hexagonal lanthanum(III) oxide (P-3m1, no. 164), yttrium-yttrium pair (Y_La–Y_La), charge +1, spin 1/2, about Cs symmetry, nucleus: La with 7 O at 2.33 to 2.93 Å, 2.93 Å from the atom with the most spin | PBEsol on HSE06 geometries (remark: the isotropic part lacks core polarization) | isotropic ¹³⁹La hyperfine coupling a: -2.23 MHz | axial ¹³⁹La hyperfine coupling b (A∥ = a + 2b): 3.18 MHz